| Formula | Symmetry | Case | Method | Remark | Result |
|---|---|---|---|---|---|
| BaScGe | P4/nmm | - | r2SCAN+rVV10 | - | minimum Sc–Ge interatomic distance 2.79 angstrom; minimum Ba–Ge interatomic distance 3.45 angstrom |
| AgZn2AlSe4 (101) | I-42m | top layer a half layer of Ag, then Se | r2SCAN | - | vertical relaxation of surface silver (negative towards the centre of the slab) -0.86 angstrom |
| B2CS | I-42d | (110) surface, ending in B over CS | r2SCAN | - | vertical relaxation of surface boron (negative towards the centre of the slab) -0.38 angstrom |
| Ca3AsCl3 | Pm-3m | arsenic self-interstitial | r2SCAN+rVV10 with HSE06 band edges | - | number of unpaired electrons per defect of charge +1 0.00; number of unpaired electrons per defect of charge -1 0.00; number of unpaired electrons per defect of charge -2 1; number of unpaired electrons per defect of charge -3 0.00 |
| Ba2SrO3 | Immm | - | r2SCAN with HSE06 band edges | - | p-type pinning energy E_pin(p) − E_VBM 0.16 eV; EC − EF at the n-type dopability limit -0.64 eV |
| YScO2Se | P21/m | Y on Sc's site, in the growth that favours it most | r2SCAN with HSE06 band edges | - | midgap formation energy 0.07 eV |
| ordered BeSn0.5Si0.5As2 (110) | I-4 | top layer As, then BeSi, from the bulk band edges | HSE06 | - | electron affinity (EA) 4.17 eV |
| Y(CN2)F | P21/m | substitutional sulfur on the nitrogen site, atomic position 2e: 0.56, 0.25, 0.78 | HSE06 | - | (+1/0) CTL above the VBM 2.89 eV; (+1/0) CTL below the CBM 1.67 eV; (0/-1) CTL above the VBM 2.99 eV; (0/-1) CTL below the CBM 1.57 eV |
| SrSb2F12 | P-1 | hydrogen interstitial defect, growth conditions most conducive to defect formation | r2SCAN+rVV10 with HSE06 band edges | further charges may be stable | midgap formation energy -0.22 eV |
| Hf2(CN2)N2 | P-3m1 | lithium interstitial defect, μi fixed by the host's decomposition phases | r2SCAN with HSE06 band edges | further charges may be stable | midgap formation energy 1.56 eV |
| MgMnV(PO4)2F2 | P-1 | - | r2SCAN | - | magnetization M 0.00 Bohr magnetons per atom |
| ZrSiO4 | I41/amd | complex of substitutional phosphorus on the silicon site and substitutional yttrium on the zirconium site | HSE06 | some electrons of P_Si(-3) may be the host's own | binding energy for Fermi level at the host's own trapped electron's level (positive if bound) -0.32 eV |